Computed values

- VBeLiO4 (Cmcm), temperature: 300: Boltzmann equation in r²SCAN average lattice thermal conductivity at 300 K (r2SCAN) 7.2 W m⁻¹ K⁻¹, lowest principal lattice thermal conductivity at 300 K from the phonon Boltzmann equation with r2SCAN force constants 3.05 W m⁻¹ K⁻¹, highest-to-lowest directional ratio of lattice thermal conductivity κl at 300 K obtained by solving the BTE with r2SCAN force constants 4.93, r2SCAN BTE mode-averaged phonon linewidth normalized by frequency at 300 K 6.4 %, proportion of κL due to wave-like phonon tunnelling at 300 K (Boltzmann equation, r2SCAN) 7 %
- Si3O4NF (Cm), temperature: 300: Boltzmann equation in r²SCAN average lattice thermal conductivity at 300 K (r2SCAN) 8.43 W m⁻¹ K⁻¹
- V2LiNaO6 (C2/c): Boltzmann equation in r²SCAN average lattice thermal conductivity at 300 K (r2SCAN) 2.56 W m⁻¹ K⁻¹
- TaLaSr2O6 (P21/c), temperature: 300: Boltzmann equation in r²SCAN average lattice thermal conductivity at 300 K (r2SCAN) 1.79 W m⁻¹ K⁻¹, lowest principal lattice thermal conductivity at 300 K from the phonon Boltzmann equation with r2SCAN force constants 1.70 W m⁻¹ K⁻¹, highest-to-lowest directional ratio of lattice thermal conductivity κl at 300 K obtained by solving the BTE with r2SCAN force constants 1.14, r2SCAN BTE mode-averaged phonon linewidth normalized by frequency at 300 K 5.0 %, proportion of κL due to wave-like phonon tunnelling at 300 K (Boltzmann equation, r2SCAN) 30 %
- NaIO3 (Pnma), temperature: 300: Boltzmann equation in r²SCAN average lattice thermal conductivity at 300 K (r2SCAN) 1.56 W m⁻¹ K⁻¹, lowest principal lattice thermal conductivity at 300 K from the phonon Boltzmann equation with r2SCAN force constants 1.48 W m⁻¹ K⁻¹, highest-to-lowest directional ratio of lattice thermal conductivity κl at 300 K obtained by solving the BTE with r2SCAN force constants 1.16, r2SCAN BTE mode-averaged phonon linewidth normalized by frequency at 300 K 4.0 %, proportion of κL due to wave-like phonon tunnelling at 300 K (Boltzmann equation, r2SCAN) 20 %
- Zn3YN3 (P63/mmc), temperature: 300: Boltzmann equation in r²SCAN average lattice thermal conductivity at 300 K (r2SCAN) 6.5 W m⁻¹ K⁻¹, lowest principal lattice thermal conductivity at 300 K from the phonon Boltzmann equation with r2SCAN force constants 5.04 W m⁻¹ K⁻¹, highest-to-lowest directional ratio of lattice thermal conductivity κl at 300 K obtained by solving the BTE with r2SCAN force constants 1.42, r2SCAN BTE mode-averaged phonon linewidth normalized by frequency at 300 K 2.6 %, proportion of κL due to wave-like phonon tunnelling at 300 K (Boltzmann equation, r2SCAN) 5 %
- ferroelectric orthorhombic ZrO2, temperature: 300: Boltzmann equation in r²SCAN average lattice thermal conductivity at 300 K (r2SCAN) 9 W m⁻¹ K⁻¹; vs expt.: ZrO2 (phase not stated): thermal conductivity = 2 W/(m K) (ceramic, stabilised)
- cubic Y2O3 (Ia-3), temperature: 300: Boltzmann equation in r²SCAN average lattice thermal conductivity at 300 K (r2SCAN) 13.2 W m⁻¹ K⁻¹, lowest principal lattice thermal conductivity at 300 K from the phonon Boltzmann equation with r2SCAN force constants 13.19 W m⁻¹ K⁻¹, highest-to-lowest directional ratio of lattice thermal conductivity κl at 300 K obtained by solving the BTE with r2SCAN force constants 1.00, r2SCAN BTE mode-averaged phonon linewidth normalized by frequency at 300 K 1.3 %, proportion of κL due to wave-like phonon tunnelling at 300 K (Boltzmann equation, r2SCAN) 7 %; vs expt.: thermal conductivity = 14 W/(m K) (293 K)
- Na2ZnC2O6 (R-3): Boltzmann equation in r²SCAN average lattice thermal conductivity at 300 K (r2SCAN) 2.61 W m⁻¹ K⁻¹
- alpha-OsP4, temperature: 300: Boltzmann equation in r²SCAN average lattice thermal conductivity at 300 K (r2SCAN) 21.4 W m⁻¹ K⁻¹, lowest principal lattice thermal conductivity at 300 K from the phonon Boltzmann equation with r2SCAN force constants 18.84 W m⁻¹ K⁻¹, highest-to-lowest directional ratio of lattice thermal conductivity κl at 300 K obtained by solving the BTE with r2SCAN force constants 1.35, r2SCAN BTE mode-averaged phonon linewidth normalized by frequency at 300 K 0.5 %, proportion of κL due to wave-like phonon tunnelling at 300 K (Boltzmann equation, r2SCAN) 0.0 %
- K2NaAlF6 (Fm-3m): Boltzmann equation in r²SCAN average lattice thermal conductivity at 300 K (r2SCAN) 1.87 W m⁻¹ K⁻¹
- Ca2OF2 (P-3m1), temperature: 300: Boltzmann equation in r²SCAN average lattice thermal conductivity at 300 K (r2SCAN) 5.82 W m⁻¹ K⁻¹, lowest principal lattice thermal conductivity at 300 K from the phonon Boltzmann equation with r2SCAN force constants 5.80 W m⁻¹ K⁻¹, highest-to-lowest directional ratio of lattice thermal conductivity κl at 300 K obtained by solving the BTE with r2SCAN force constants 1.01, mean fractional phonon linewidth ⟨Γ/ω⟩ at T = 300 K from r²SCAN 2.9 %, proportion of κL due to wave-like phonon tunnelling at 300 K (Boltzmann equation, r2SCAN) 7 %